Computed values

Co (P63/mmc) (in tension along [2-1-13], other stresses relaxed) was studied in DFT-PBEsol (remark: past the first instability in PBEsol), where its relative change in volume ΔV/V_0 under 8.8% tensile strain equals 3.8 %, its relative change in volume ΔV/V_0 under 10% tensile strain equals 4.2 %, its relative change in volume ΔV/V_0 under 10.6% tensile strain equals 4.3 %, its relative change in volume ΔV/V_0 under 11.2% tensile strain equals 4.4 %, its relative change in volume ΔV/V_0 under 11.9% tensile strain equals 4.5 % and its relative change in volume ΔV/V_0 under 12.5% tensile strain equals 4.4 %. CoAl (Pm-3m) (under a constant hydrostatic pressure of 4 GPa, in tension along [100], other stresses relaxed, stress and strain counted from the hydrostatic state) was studied in DFT (r2SCAN) (remark: run without spin, though a magnetic state lies lower at the highest stress; past the first instability in r2SCAN), where its relative change in volume ΔV/V_0 under 42.5% tensile strain equals 15.3 %, its relative change in volume ΔV/V_0 under 45% tensile strain equals 16.6 %, its relative change in volume ΔV/V_0 under 47.5% tensile strain equals 18.1 %, its relative change in volume ΔV/V_0 under 50% tensile strain equals 19.4 %, its relative change in volume ΔV/V_0 under 52.5% tensile strain equals 20.9 % and its relative change in volume ΔV/V_0 under 55% tensile strain equals 22.2 %. MoS2 (P63/mmc) (2H polytype, in shear on (10-10) along [-12-10], other stresses relaxed) was studied in r2SCAN+rVV10 (remark: past the first instability in r2SCAN+rVV10), where its relative volume change at 17.5% shear strain equals 1.0 %, its relative volume change at 21% shear strain equals 1.1 % and its relative volume change at 24.5% shear strain equals 0.6 %. SiC (F-43m) (in shear on (110) along [001], other stresses relaxed) was studied in DFT (r2SCAN), where its relative volume change at 21% shear strain equals 2.8 %, its relative volume change at 24.5% shear strain equals 4.4 %, its relative volume change at 25.7% shear strain equals 5.5 %, its relative volume change at 26.2% shear strain equals 5.9 %, its relative volume change at 27.1% shear strain equals 6.9 % and its relative volume change at 28% shear strain equals 8.7 %. Within DFT (r2SCAN), NaCl (Fm-3m) (in tension along [100], other stresses relaxed) (remark: past the first instability in r2SCAN) is found to have a relative change in volume ΔV/V_0 under 10.6% tensile strain of 7.7 %, a relative change in volume ΔV/V_0 under 11.2% tensile strain of 8.2 %, a relative change in volume ΔV/V_0 under 11.9% tensile strain of 8.6 %, a relative change in volume ΔV/V_0 under 12.5% tensile strain of 9.1 %, a relative change in volume ΔV/V_0 under 13.1% tensile strain of 9.6 % and a relative change in volume ΔV/V_0 under 13.8% tensile strain of 10.1 %. NbN (Fm-3m) (in shear on (111) along [-1-12], other stresses relaxed) was studied in DFT (r2SCAN) (remark: in r2SCAN the structure is unstable, or nearly so, even before it's strained), where its relative volume change at 1.4% shear strain equals 0.0 %, its relative volume change at 3.5% shear strain equals 0.0 %, its relative volume change at 7% shear strain equals 0.2 %, its relative volume change at 10.5% shear strain equals 0.5 %, its relative volume change at 14% shear strain equals 0.9 % and its relative volume change at 17.5% shear strain equals 1.4 %. ZrC (Fm-3m) (in shear on (110) along [1-10], other stresses relaxed) was studied in DFT (r2SCAN) (remark: past the first instability in r2SCAN), where its relative volume change at 14% shear strain equals 2.7 %, its relative volume change at 17.5% shear strain equals 4.1 %, its relative volume change at 21% shear strain equals 5.9 %, its relative volume change at 24.5% shear strain equals 7.8 %, its relative volume change at 28% shear strain equals 9.7 % and its relative volume change at 31.5% shear strain equals 11.9 %. Within DFT (r2SCAN), ZnS (P63mc) (wurtzite structure, in shear on (0001) along [1-100], other stresses relaxed) is found to have a relative volume change at 21% shear strain of -1.4 %, a relative volume change at 24.5% shear strain of -2.0 %, a relative volume change at 28% shear strain of -2.7 %, a relative volume change at 30.2% shear strain of -3.1 %, a relative volume change at 31.5% shear strain of -3.4 % and a relative volume change at 33.2% shear strain of -3.8 %. Within DFT (r2SCAN), TaAl3 (I4/mmm) (D022 structure, in biaxial tension in (100), equal strains in the plane, free along its normal) is found to have a ΔV/V_0 at 0.8% biaxial strain of 1.1 %, a ΔV/V_0 at 2% biaxial strain of 2.8 %, a ΔV/V_0 at 4% biaxial strain of 5.5 %, a ΔV/V_0 at 6% biaxial strain of 8.1 % and a ΔV/V_0 at 8% biaxial strain of 10.3 %. HfC (Fm-3m) (in shear on (111) along [11-2], other stresses relaxed) was studied in DFT (r2SCAN) (remark: past the first instability in r2SCAN), where its relative volume change at 42% shear strain equals 14.3 %, its relative volume change at 45.5% shear strain equals 16.4 % and its relative volume change at 49% shear strain equals 18.5 %. NiAl (Pm-3m) (in tension along [210], other stresses relaxed) was studied in DFT (r2SCAN) (remark: past the first instability in r2SCAN), where its relative change in volume ΔV/V_0 under 30% tensile strain equals 8.8 %, its relative change in volume ΔV/V_0 under 32.5% tensile strain equals 10.0 %, its relative change in volume ΔV/V_0 under 35% tensile strain equals 11.1 %, its relative change in volume ΔV/V_0 under 37.5% tensile strain equals 12.3 %, its relative change in volume ΔV/V_0 under 40% tensile strain equals 13.5 % and its relative change in volume ΔV/V_0 under 42.5% tensile strain equals 14.7 %. ZnSe (F-43m) (in tension along [111], other stresses relaxed) was studied in DFT (r2SCAN), where its relative change in volume ΔV/V_0 under 1% tensile strain equals 0.5 %, its relative change in volume ΔV/V_0 under 2.5% tensile strain equals 1.4 %, its relative change in volume ΔV/V_0 under 5% tensile strain equals 2.8 %, its relative change in volume ΔV/V_0 under 7.5% tensile strain equals 4.3 %, its relative change in volume ΔV/V_0 under 10% tensile strain equals 6.1 % and its relative change in volume ΔV/V_0 under 12.5% tensile strain equals 8.1 %. Within DFT (r2SCAN), ZrN (Fm-3m) (under a constant hydrostatic tension of 2 GPa, in shear on (110) along [1-10], other stresses relaxed, stress and strain counted from the hydrostatic state) (remark: past the first instability in r2SCAN) is found to have a relative volume change at 14% shear strain of 3.1 %, a relative volume change at 17.5% shear strain of 4.7 %, a relative volume change at 21% shear strain of 6.6 % and a relative volume change at 24.5% shear strain of 8.6 %. Within DFT (r2SCAN), Rh (Fm-3m) (under a constant hydrostatic pressure of 4 GPa, in tension along [111], other stresses relaxed, stress and strain counted from the hydrostatic state) (remark: run without spin, though a magnetic state lies lower at the highest stress; past the first instability in r2SCAN) is found to have a relative change in volume ΔV/V_0 under 10% tensile strain of 6.4 %, a relative change in volume ΔV/V_0 under 12.5% tensile strain of 8.1 %, a relative change in volume ΔV/V_0 under 15% tensile strain of 9.7 %, a relative change in volume ΔV/V_0 under 17.5% tensile strain of 11.5 %, a relative change in volume ΔV/V_0 under 20% tensile strain of 13.2 % and a relative change in volume ΔV/V_0 under 22.5% tensile strain of 15.0 %. Within DFT (r2SCAN), TiAl (P4/mmm) (L10 structure, in compression along [110], other stresses relaxed) is found to have a relative volume change at 0.8% compressive strain of -0.4 %, a relative volume change at 2% compressive strain of -0.9 %, a relative volume change at 4% compressive strain of -2.0 %, a relative volume change at 6% compressive strain of -3.0 %, a relative volume change at 8% compressive strain of -4.1 % and a relative volume change at 10% compressive strain of -5.2 %. Within DFT (r2SCAN), TiO2 (P42/mnm) (rutile-type structure, in shear on (001) along [010], other stresses relaxed) (remark: past the first instability in r2SCAN) is found to have a relative volume change at 3.5% shear strain of 0.0 %, a relative volume change at 7% shear strain of 0.0 %, a relative volume change at 10.5% shear strain of -0.1 %, a relative volume change at 14% shear strain of -0.3 %, a relative volume change at 17.5% shear strain of -0.6 % and a relative volume change at 21% shear strain of -1.1 %. Within DFT (r2SCAN), ZrO2 (P42/nmc) (tetragonal structure, in tension along [110], other stresses relaxed) (remark: past the first instability in r2SCAN) is found to have a relative change in volume ΔV/V_0 under 20% tensile strain of 16.6 %, a relative change in volume ΔV/V_0 under 22.5% tensile strain of 19.1 %, a relative change in volume ΔV/V_0 under 25% tensile strain of 22.0 %, a relative change in volume ΔV/V_0 under 27.5% tensile strain of 24.8 %, a relative change in volume ΔV/V_0 under 30% tensile strain of 28.0 % and a relative change in volume ΔV/V_0 under 32.5% tensile strain of 31.2 %. Within DFT (r2SCAN), an ordered alloy with Ta substituting for 1 of 16 Ru atoms in Ru (P63/mmc) (neutral Ru15Ta cell of symmetry P-6m2, in tension along [0001], other stresses relaxed) (remark: run without spin, though a magnetic state lies lower at the highest stress) is found to have a relative change in volume ΔV/V_0 under 11.2% tensile strain of 6.7 %, a relative change in volume ΔV/V_0 under 12.5% tensile strain of 7.3 % and a relative change in volume ΔV/V_0 under 15% tensile strain of 8.6 %. Hf (P63/mmc) (in shear on (10-10) along [-12-10], other stresses relaxed) was studied in DFT (r2SCAN), where its relative volume change at 1.4% shear strain equals 0.0 %, its relative volume change at 3.5% shear strain equals 0.0 %, its relative volume change at 7% shear strain equals 0.1 %, its relative volume change at 8.8% shear strain equals 0.1 %, its relative volume change at 10.5% shear strain equals 0.1 % and its relative volume change at 11.2% shear strain equals 0.1 %. MgAl2O4 (Fd-3m) (spinel structure, in shear on (111) along [-1-12], other stresses relaxed) was studied in DFT (r2SCAN) (remark: past the first instability in r2SCAN), where its relative volume change at 24.5% shear strain equals 0.8 %, its relative volume change at 28% shear strain equals 1.1 %, its relative volume change at 31.5% shear strain equals 1.5 % and its relative volume change at 35% shear strain equals 1.7 %. AlAs (F-43m) (in biaxial tension in (100), equal strains in the plane, free along its normal) was studied in DFT (r2SCAN), where its ΔV/V_0 at 12% biaxial strain equals 9.1 %, its ΔV/V_0 at 14% biaxial strain equals 10.0 %, its ΔV/V_0 at 16% biaxial strain equals 10.9 %, its ΔV/V_0 at 18% biaxial strain equals 11.4 %, its ΔV/V_0 at 20% biaxial strain equals 10.7 % and its ΔV/V_0 at 22% biaxial strain equals 9.6 %. RhAl (Pm-3m) (in tension along [100], other stresses relaxed) was studied in DFT (r2SCAN) (remark: past the first instability in r2SCAN), where its relative change in volume ΔV/V_0 under 42.5% tensile strain equals 15.9 %, its relative change in volume ΔV/V_0 under 45% tensile strain equals 17.3 %, its relative change in volume ΔV/V_0 under 47.5% tensile strain equals 18.6 %, its relative change in volume ΔV/V_0 under 50% tensile strain equals 19.9 %, its relative change in volume ΔV/V_0 under 52.5% tensile strain equals 21.3 % and its relative change in volume ΔV/V_0 under 55% tensile strain equals 22.6 %.